| Compound | Space group | Method | Remark | Conduction-band effective mass [m_e] |
|---|---|---|---|---|
| Ca$_{2}$Zn$_{2}$SO$_{3}$ | Pmm2 | r2SCAN+rVV10 | - | 0.32 |
| BeCdSSe | P3m1 | r2SCAN+rVV10 | - | 0.19 |
| Na$_{5}$LiBi$_{2}$O$_{8}$ | Cmmm | DFT (r2SCAN) | - | 0.57 |
| Mg$_{4}$BiSbP$_{2}$O$_{12}$ | Amm2 | DFT (r2SCAN) | - | 0.86 |
| ordered RbI$_{0.25}$Cl$_{1.75}$ | Amm2 | DFT (r2SCAN) | doubtful | 1.61 |
| TlAsTe2 | R3m | r2SCAN+rVV10 | - | 0.18 |
| Cs$_{2}$TeI$_{4}$ | I4/mmm | PBEsol+D3(BJ) | - | 0.61 |
| Cd$_{3}$HgS$_{2}$Se$_{2}$ | R3m | N12 | - | 0.05 |